When a neutral vacancy on the La sublattice (next to 1 As, 2 Ge and 3 Te) in La6Ge2AsTe3 (P-1) (36-atom host supercell, chemical potentials taken from the elemental phases) is calculated with r2SCAN+D3(BJ)-ATM (remark: doubtful: it includes the strain energy of another functional's geometry), the E_form is 4.7 eV.
When a neutral vacancy on the Se sublattice (site 3 of 4) in Hf3PtSe8 (C2/m) (36-atom host supercell, chemical potentials taken from the elemental phases) is calculated with r²SCAN (remark: doubtful: it includes the strain energy of another functional's geometry), the E_form is 3.1 eV.
We ran HSE06 on a neutral P vacancy (3-fold site) in Sc2Ni12P7 (P-6) (42-atom cell, from the pure elements) (remark: doubtful: it includes the strain energy of another functional's geometry) and found that its E_form is 1.9 eV.
When a neutral Cd vacancy (site 1 of 2) in MgCd2Te3 (P21) (24-atom cell, from the pure elements) is calculated with HSE06 (remark: doubtful: it includes the strain energy of another functional's geometry), the E_form is 3.5 eV.
We ran PET-OMat-S (machine-learned potential) on a neutral Te-on-Hg antisite in Cd2HgTe3 (P-4m2) (24-atom host supercell, chemical potentials taken from the elemental phases) and found that its E_form is 1.3 eV.
We ran BEEF-vdW on a neutral Ni-on-Au antisite (next to 8 Au and 4 Ni) in MoNiAu2 (P4mm) (32-atom cell, from the pure elements) (remark: doubtful: it includes the strain energy of another functional's geometry) and found that its E_form is -0.1 eV.
We ran PBEsol on a neutral vacancy on the Se sublattice (site 2 of 2) in YScSe2 (R3m) (28-atom host supercell, chemical potentials taken from the elemental phases) and found that its E_form is 4.5 eV.
When neutral interstitial B in Sr2CaCu2 (P4/mbm) (30-atom host supercell, chemical potentials taken from the elemental phases) is calculated with HSE06 (remark: doubtful: it includes the strain energy of another functional's geometry), the E_form is 1.4 eV.